monoclinic ZrO2 (space group P21/c), Se on O's site, in its lowest form at each charge
functional: HSE06 hybrid DFT
remark: not checked against measurements
lowest principal elastic dipole moment at charge 0 (positive sign: defect expands the lattice): -1.8 eV
middle principal value of the elastic dipole tensor Pij at q = 0 (positive = expands the crystal): 10.4 eV
largest eigenvalue of the defect force-dipole tensor at charge 0 (positive when the defect expands the lattice): 28.5 eV

LuNiAl2 (space group Cmcm), r2SCAN structure, axes a < c < b
functional: LAK
Sharvin conductance per unit area through the (111) plane: 0.508 ×10¹⁵ S/m²